DFT results

Compound, System, Method, Result
gas-phase TS for protolytic formation of NbH3Cl2 from NbH2Cl3 and H2 with release of HCl, via the spin-singlet route, ωB97X-D3(BJ), magnitude of the imaginary wavenumber 236 cm⁻¹; Nb···H separation in the additional bonding contact between the reactants 2.25 Å; bond order (Mayer) of the additional Nb···H bonding interaction between the reactants 0.14; net Hirshfeld charge on the first reactant moiety -0.01 e
transition state of the gas-phase ligand exchange Cu(P(CH3)3)(acac) + Zn(C2H5)2 → Cu(P(CH3)3)(C2H5) + Zn(C2H5)(acac), singlet path; acac: acetylacetonate, ωB97X-D3(BJ), magnitude of the imaginary wavenumber 33 cm⁻¹; net Hirshfeld charge on the first reactant moiety 0.27 e